crystal & case & functional & remark & result \\
\hline
amorphous SiO2 with one OH group to six Si (modelled as Si36O75H6) & reaction Si-O + HCl → Si-Cl + H-O of one molecule with one Si-O bond, at one 1.64 Å bond picked for a low transition state, with the attacked Si bonded to 4 O, and the leaving O to 2 Si at an angle of 125° to the bond & r²SCAN+rVV10 & the glass is a bond-switching model & ΔZPE of the pre-reaction complex (vs. free molecule + bare glass) 0.04 eV; ZPE-corrected minus uncorrected reaction energy (both measured from the free gas and the empty glass) 0.14 eV \\
methyl-functionalized amorphous SiO2 (model of SiOCH) with 2.8 Si-CH3/nm² and 1.4 OH/nm² & reaction O-H* + Hf(NMe2)4 → O-Hf(NMe2)3* + HNMe2 (Hf(NMe2)4 = tetrakis(dimethylamido)hafnium), 1.45 nm² cell & HSE06-D3(BJ)//r²SCAN+rVV10 & not checked against measurements; one patch of a glass that a learned potential made; the slab may have a lower form & energy change of reaction from isolated reactants to adsorbed products -2.50 eV; overall reaction energy, separated reactants to separated products -1.75 eV; desorption energy of the gaseous by-product 0.75 eV \\
hydroxylated m-HfO2(-111) (2.3 terminal OH nm⁻², 2.3 bridging OH nm⁻²) & reaction O-H* + MoOCl4 → O-MoOCl3* + HCl (first ligand exchange), 1.31 nm² cell & r²SCAN+rVV10 & - & zero-point vibrational contribution to the activation energy out of the adsorbed precursor state -0.12 eV; ZPE correction to the transition state energy, referenced to the separated reactants -0.10 eV; zero-point energy correction to the adsorption energy before reaction 0.03 eV; zero-point energy correction to the reaction energy from the separated reactants to the separated products -0.10 eV \\
Y,Nb-codoped polar orthorhombic HfO2 (Pca2₁) with 3.12% Y and 3.12% Nb on the cation sites & stress-free, one quasi-random Hf30YNbO64 cell, uniform polarization reversal with the polar and spacer layers swapping roles & LDA & the same calculation in r2SCAN+rVV10 missed its lab check; another path to the same state is lower; real films switch at far lower fields & intrinsic coercive field from max. dE/dP along the path, forward switching 20.4 MV/cm; intrinsic coercive field from the maximum slope of the switching path, backward 20.6 MV/cm \\